First-principles data

F adsorbed on clean Au(111), coverage 6.9 nm⁻², 0.87 nm² cell / r2SCAN+rVV10 (remark: a rebuilt layer, which a real surface needn't reach; from a provisional projection) / initial (pre-modification) average ICOHP of the surviving Au–Au back bonds of a lifted surface Au that gains 2 F from the added atoms -0.74 eV / average ICOHP per intact back bond to Au on the modified surface (raised surface Au coordinated by 2 added F) -0.61 eV